{"compound": "ZnHfN2", "space_group": "I-42d, #122", "system": "+2.4% biaxial strain parallel to (001), zero out-of-plane strain", "method": "PET-MAD-S 1.6 (machine-learned potential)", "energy difference ΔE with respect to the unstrained lattice [meV/atom]": 13.90, "average of the two in-plane principal stresses (tension taken as positive) [GPa]": 6.634}
{"compound": "Cs2LiTlCl6", "space_group": "Fm-3m", "system": "+1.5% biaxial strain in the (001) plane", "method": "SevenNet-l3i5 (machine-learned potential)", "energy difference ΔE with respect to the unstrained lattice [meV/atom]": 0.767, "average of the two in-plane principal stresses (tension taken as positive) [GPa]": 0.267}
{"compound": "AuGaSe2", "space_group": "P4_2/m, #84", "system": "+2% biaxial strain parallel to (110), zero out-of-plane strain", "method": "r2SCAN meta-GGA", "energy difference ΔE with respect to the unstrained lattice [meV/atom]": 2.936, "average of the two in-plane principal stresses (tension taken as positive) [GPa]": 0.734}
{"compound": "cubic BAs", "space_group": "F-43m, #216", "system": "+5.4% [110]/[001] shear strain", "method": "GFN1-xTB (tight binding)", "energy difference ΔE with respect to the unstrained lattice [meV/atom]": 18.28, "shearing stress (τ) [GPa]": 8.300}
{"compound": "Mo4W5", "space_group": "P-3m1, #164", "system": "+4.5% [1-100]/[0001] shear strain", "method": "HISS+SOC", "remark": "doubtful", "energy difference ΔE with respect to the unstrained lattice [meV/atom]": 18.16}
{"compound": "Cs2KCuF6", "space_group": "Fm-3m", "system": "-1.6% biaxial strain in the (111) plane", "method": "MACE-MPA-0 (machine-learned potential)", "energy difference ΔE with respect to the unstrained lattice [meV/atom]": 1.700, "average of the two in-plane principal stresses (tension taken as positive) [GPa]": -0.924}
{"compound": "BiRhI6", "space_group": "C2, #5", "system": "-2.25% strain along [100], no Poisson relaxation", "method": "rVV10", "energy difference ΔE with respect to the unstrained lattice [meV/atom]": 1.756, "σ (uniaxial, tension positive) [GPa]": -0.664}
{"compound": "ScInW2N6", "space_group": "Pm", "system": "-3% biaxial strain in the (100) plane", "method": "r2SCAN meta-GGA", "energy difference ΔE with respect to the unstrained lattice [meV/atom]": 17.98, "average of the two in-plane principal stresses (tension taken as positive) [GPa]": -6.756}